Q: What does r²SCAN+rVV10 give for the reaction SiH2Cl2(g) + H* → SiHCl2* + H2(g) (exchange with a surface group; the two bonds swap partners) at a surface Ge atom on hydrogen-passivated germanium (110) surface (surface supercell of 1.36 nm²)?
A: The d(Si–Ge) at the TS (bond formed) is 2.78 Å, the d(H–H) at the TS (bond formed) is 1.17 Å, the R(Si-H) in the transition-state geometry, bond broken is 1.64 Å, the R(Ge-H) in the transition-state geometry, bond broken is 1.88 Å and the lower bound on the magnitude of the imaginary frequency at the transition state is 1098 cm^-1.

Q: What does r²SCAN+rVV10 give for the reaction Si3H8(g) → Si2H5* + SiH3* (dissociative adsorption; Si2H5 goes to the Ge atom and SiH3 to the Si atom) at the two atoms of one dimer (bare Si and bare Ge) on otherwise hydrogen-terminated Si(001) 2x1 surface (surface supercell of 2.36 nm²)?
A: The d(Si–Ge) at the TS (bond formed) is 3.32 Å, the d(Si–Si) at the TS (bond formed) is 2.87 Å, the R(Si-Si) in the transition-state geometry, bond broken is 2.44 Å and the lower bound on the magnitude of the imaginary frequency at the transition state is 116 cm^-1.